First-principles data

Crystal; Space group; Case; Method; Electron work function [eV]
CaO4Re(130) surface; Cmcm, No. 63; -; DFT (r2SCAN); 4.68
Th2MoN3; Immm; (110) surface; DFT (r2SCAN); 2.91
Te5Ti(021) surface; Cmcm, No. 63; -; r²SCAN+D4; 4.60
NiZn3; Pm-3m; (221) surface, no spin; DFT (r2SCAN); 4.52